Formula, Symmetry, System, Functional, Remark, Result
ScFeC₂, P4/nmm, "iron-site nickel, 1 in every 8 substituted", DFT (PBEsol), -, density of states within about 0.4 eV of the Fermi energy 0.468 states/eV per atom; DOS spin polarization near E_F -32.63 %; net spin magnetisation per cell 4.699 μB; maximum spin magnetic moment on a single atom 1.210 μB
MgSc₂TaN₄, P2/m, "neutral vacant scandium site (site 2 of 2), 32-atom supercell", r2SCAN+SOC, -, density of states within about 0.4 eV of the Fermi energy 0.053 states/eV per atom
Pt₃Cu₂In, Cmmm, -, BEEF-vdW, -, density of states within about 0.4 eV of the Fermi energy 0.388 states/eV per atom
4Hb-tantalum disulfide, -, "tantalum-site zinc (site 2 of 2), 1 in every 12 substituted", BEEF-vdW, -, density of states within about 0.4 eV of the Fermi energy 0.478 states/eV per atom
TiNbCo₆, Fm3̄m, -, AM05, -, density of states within about 0.4 eV of the Fermi energy 1.308 states/eV per atom
CaPd₂SiP, I4mm, "neutral vacant silicon site, 25-atom supercell", hybrid DFT (HSE06), -, density of states within about 0.4 eV of the Fermi energy 0.330 states/eV per atom
SrCa4Ag2, P21/m, "neutral Sr vacancy, 28-atom cell", hybrid DFT (HSE06), -, density of states within about 0.4 eV of the Fermi energy 0.680 states/eV per atom
Y₃IrRhPtZn₃, P3, -, r2SCAN+rVV10, -, density of states within about 0.4 eV of the Fermi energy 0.523 states/eV per atom
Y8As3Te4Se, R-3m, "Zr substituting for Y (next to 3 As and 3 Te), 1 in 16", DFT (r2SCAN), -, density of states within about 0.4 eV of the Fermi energy 0.387 states/eV per atom
La9Co2Sn3, P-3m1, -, HISS, -, density of states within about 0.4 eV of the Fermi energy 0.667 states/eV per atom
Ni6Cu5Al, Immm, -, DFT (PBEsol), -, density of states within about 0.4 eV of the Fermi energy 1.095 states/eV per atom
CdRhF₆, R3̄, "neutral vacant fluorine site, 32-atom supercell", DFT (PBEsol), -, density of states within about 0.4 eV of the Fermi energy 0.605 states/eV per atom; DOS spin polarization near E_F -48.95 %; net spin magnetisation per cell 3 μB; maximum spin magnetic moment on a single atom 0.538 μB
Sc₂Zn₂Sn, P4/mbm, "neutral vacant scandium site, 30-atom supercell", DFT (r2SCAN), -, density of states within about 0.4 eV of the Fermi energy 0.534 states/eV per atom
AlB2-type vanadium diboride, -, -, WC, -, density of states within about 0.4 eV of the Fermi energy 0.398 states/eV per atom
zirconium monosulfide, P4/nmm, -, DFT (LDA), -, density of states within about 0.4 eV of the Fermi energy 0.629 states/eV per atom
La4B2N5, C2/m, -, rSCAN, -, density of states within about 0.4 eV of the Fermi energy 0.112 states/eV per atom
Nb₅Te₄, I4/m, "niobium-site magnesium (7-fold site), 1 in every 15 substituted", DFT (PBEsol), doubtful: it relaxed to a cell whose proportions differ from the given one's by over 8%, density of states within about 0.4 eV of the Fermi energy 0.570 states/eV per atom
HfZr₂Pd, P4/mmm, "neutral vacant hafnium site, 32-atom supercell", DFT (PBEsol), -, density of states within about 0.4 eV of the Fermi energy 0.971 states/eV per atom
ScRuSi, P6̄2m, -, DFT (LDA), -, density of states within about 0.4 eV of the Fermi energy 0.307 states/eV per atom
Hf5Te8, C2/m, "I substituting for Te (site 1 of 3), 1 in 16", r2SCAN-L, -, density of states within about 0.4 eV of the Fermi energy 0.513 states/eV per atom
Y₄Bi₂AsTe, P2/m, -, hybrid DFT (HSE06), -, density of states within about 0.4 eV of the Fermi energy 0.264 states/eV per atom
Pt₉Zn₂Sn, P4/mmm, "platinum-site aluminum (site 2 of 4), 1 in every 18 substituted", hybrid DFT (HSE06), -, density of states within about 0.4 eV of the Fermi energy 0.421 states/eV per atom
MgScPd₄Sn₂, R3̄m, "neutral magnesium-on-scandium antisite defect, 32-atom supercell", r2SCAN+SOC, -, density of states within about 0.4 eV of the Fermi energy 0.389 states/eV per atom
LaYOs₄, F4̄3m, -, r2SCAN+SOC, -, density of states within about 0.4 eV of the Fermi energy 0.980 states/eV per atom
Pd2In3, P-3m1, -, DFT (LDA), -, density of states within about 0.4 eV of the Fermi energy 0.298 states/eV per atom
Co₂PtNi, I4/mmm, -, MS-PBEl, -, density of states within about 0.4 eV of the Fermi energy 0.811 states/eV per atom; DOS spin polarization near E_F -55.48 %; maximum spin magnetic moment on a single atom 1.981 μB
Hf₂Ga₂Al, P4/mbm, "neutral vacant gallium site, 40-atom supercell", r2SCAN+D3(BJ)+SOC, -, density of states within about 0.4 eV of the Fermi energy 0.436 states/eV per atom
Zr₃CuAl₃Si₂, P31m, -, r2SCAN+SOC, "doubtful: the average over energy may be far from the value at the Fermi level itself, and can even change the other way", density of states within about 0.4 eV of the Fermi energy 0.355 states/eV per atom
MgRh₃Zn₂O₈, R3̄m, "neutral vacant oxygen site (next to 1 Mg, 2 Rh and 1 Zn), 28-atom supercell", DFT (PBEsol), -, density of states within about 0.4 eV of the Fermi energy 0.550 states/eV per atom
SrMnP, P4/nmm, -, DFT (r2SCAN), -, density of states within about 0.4 eV of the Fermi energy 0.500 states/eV per atom; DOS spin polarization near E_F -28.80 %; maximum spin magnetic moment on a single atom 1.983 μB
In₃AsSb₂, Cm, -, HSEsol, -, density of states within about 0.4 eV of the Fermi energy 0.296 states/eV per atom
ordered Ag₃In₀.₅Al₀.₅, R3̄, "neutral interstitial indium, 32-atom supercell", hybrid DFT (HSE06), -, density of states within about 0.4 eV of the Fermi energy 0.240 states/eV per atom